First-principles data

Q: What does DFT-r2SCAN give for tellurium incorporated on the boron sublattice (site 1 of 2) in AlGa2B2As5 (#8) (site fraction 1/12)?
A: The lattice parameter a is 19.82 Å, the lattice parameter b is 3.810 Å, the unit cell dimension c is 5.335 Å, the mean distance between the dopant and its 4 nearest neighbours is 2.760 Å and the per-atom volume change ΔV/V_0 is 2.869 %.

Q: What does DFT-r2SCAN give for iodine incorporated on the tellurium sublattice (4-fold site) in Sc3Te4 (#2) (site fraction 1/20)?
A: The lattice parameter a is 4.139 Å, the lattice parameter b is 7.234 Å, the unit cell dimension c is 7.941 Å, the mean distance between the dopant and its 4 nearest neighbours is 3.021 Å and the per-atom volume change ΔV/V_0 is 0.037 %.

Task: estimate the DFT-r2SCAN result for Nb5AsTe2 (#8) (short dopant–dopant distance).
Answer: lattice parameter a 9.789 Å, lattice parameter b 10.77 Å, unit cell dimension c 7.745 Å and shortest As–As distance 2.462 Å

Q: What does DFT-r2SCAN give for palladium incorporated on the copper sublattice in MoCuO4-III (site fraction 1/4) (remark: not the ground state)?
A: The lattice parameter a is 4.859 Å, the lattice parameter b is 4.846 Å, the unit cell dimension c is 6.035 Å, the mean distance between the dopant and its 4 nearest neighbours is 1.996 Å and the per-atom volume change ΔV/V_0 is 4.077 %.